{"compound": "La2O3 (lanthanum oxide)", "space_group": "R-3c", "method": "r2SCAN-L", "remark": "doubtful: the cell isn't fully relaxed", "formation energy per atom [eV/atom]": -3.6, "expt.": "La2O3 (trigonal, P-3m1): formation enthalpy -1793 kJ/mol"}